Computed values

MgAg3 [Pmmn]
functional: GGA-PBEsol
calculated electronic band gap: 0.0 eV

trigonal ordered Mg0.75Zn0.25S0.5Se0.5 [No. 156]
functional: vdW-DF
mean atomic volume: 25 Å^3/atom

tetragonal Fe4Pd4Ni [No. 139]
functional: mBEEF
density of states within about 0.2 eV of the Fermi energy: 0.826 states/eV per atom
spin polarization near the Fermi level: -69.35 %
max. atomic spin moment m_s: 3.111 μ_B

Pd7Al [I4/mmm], -0.8% biaxial strain in the (001) plane
functional: r2SCAN meta-GGA
strain perpendicular to the (001) plane: 1.150 %